DFT results

| Crystal | Symmetry | Case | Theory | Remark | Result |
|---|---|---|---|---|---|
| Sn2RhLa(001) surface | Cmcm | 6.9 Å thick film | HSE12 | - | computed energy gap 0.0 eV |
| CoPt2Cu2 | R3m | (11-20) surface, 4.0 Å film | DFT-HSE06 | - | DOS within ~0.2 eV of E_F 0.269 states/eV per atom; spin polarisation near the Fermi level -20.37 %; max. atomic spin moment m_s 2.307 μ_B |
| Co2CuAs2O8 | P-1 | Sb_As defect, site fraction 1/8 | DFT-PBEsol | doubtful: the cell isn't fully relaxed | total spin moment m_s of the cell 26.49 μ_B; max. atomic spin moment m_s 2.589 μ_B |
| B-tantalum(V) oxide | C2/c | neutral H_i defect, tantalum-rich, 28 atoms/cell | SCAN | doubtful: it includes the strain energy of another functional's geometry | formation enthalpy 1.1 eV |